r²SCAN predicts that K2Na2LiReO6 (C2/m) has a nearest neighbours (Re–O) of 1.86 Å, a nearest neighbours (Li–O) of 2.16 Å, a nearest neighbours (Na–O) of 2.31 Å and a nearest neighbours (K–O) of 2.54 Å.
r2SCAN+rVV10 predicts that Br4InLiNa2 (Cmcm) has a nearest neighbours (Li–Br) of 2.46 Å, a nearest neighbours (Na–Br) of 2.89 Å and a nearest neighbours (In–Br) of 3.33 Å.
r²SCAN gives ScSn2Y2 (P4/mbm) a nearest neighbours (Sn–Sn) of 2.95 Å, a nearest neighbours (Sc–Sn) of 3.02 Å and a nearest neighbours (Y–Sn) of 3.09 Å.
r²SCAN gives LuMg2Cr3S8 (R-3m) a nearest neighbours (Mg–S) of 2.42 Å, a nearest neighbours (Cr–S) of 2.44 Å and a nearest neighbours (Lu–S) of 2.62 Å.
r²SCAN predicts that Ta2FeRh (P4/mmm) has a nearest neighbours (Ta–Fe) of 2.64 Å and a nearest neighbours (Ta–Rh) of 2.78 Å.
r2SCAN+rVV10 gives C4H10CuN2O4 (C2/m) a nearest neighbours (N–H) of 1.02 Å, a nearest neighbours (H–C) of 1.09 Å, a nearest neighbours (C–O) of 1.24 Å and a nearest neighbours (N–Cu) of 1.98 Å.
r2SCAN+rVV10 gives FrInTe (Cmcm) a nearest neighbours (In–In) of 2.96 Å, a nearest neighbours (In–Te) of 2.97 Å and a nearest neighbours (Fr–Te) of 3.80 Å.
r²SCAN gives Mg2P7Ru12 (P-6) a nearest neighbours (Ru–P) of 2.19 Å and a nearest neighbours (Mg–Ru) of 2.85 Å.
r²SCAN predicts that O6TaTiY (P21/c) has a nearest neighbours (Ti–O) of 1.76 Å, a nearest neighbours (Ta–O) of 1.84 Å and a nearest neighbours (Y–O) of 2.27 Å.
r2SCAN+rVV10 gives NaLaCdCl6 (P-31c) a nearest neighbours (Cd–Cl) of 2.64 Å, a nearest neighbours (La–Cl) of 2.80 Å and a nearest neighbours (Na–Cl) of 2.81 Å.
r2SCAN+U+rVV10 gives Cl6KMgNi (C2) a nearest neighbours (Ni–Cl) of 2.25 Å, a nearest neighbours (Mg–Cl) of 2.41 Å and a nearest neighbours (K–Cl) of 3.06 Å.
r²SCAN gives Ce2ZrSe5 (Pnma) a nearest neighbours (Zr–Se) of 2.68 Å and a nearest neighbours (Ce–Se) of 3.04 Å.